First-principles data

the gas-phase dissociative ionization e⁻ + NCl2Br → NCl2 + Br⁺ + 2 e⁻ by B2GP-PLYP-D3(BJ)//ωB97X-D3(BJ) (remark: not checked against measurements) => Eth (thermochemical, 0 K) 12.67 eV
Si-terminated bare CoSi₂(111) surface (outermost trilayer Si-Co-Si), surface Si atom (bonded to 2 Co and 3 Si, and to F of the adsorbate; level with the adsorbate-free surface's top heavy atom) beside reacted F2 (split into 2 × F (on Si)), coverage 0.91 per nm² by r²SCAN+rVV10 (remark: other products may be lower) => min. Si-Co bond distance 2.22 Å, distance from Si to its farthest bonded Co neighbor 2.25 Å, min. Si-Si bond distance 2.55 Å, longest Si–Si bond length 2.60 Å, interatomic distance of the Si-F bond (substrate to adsorbate) 1.60 Å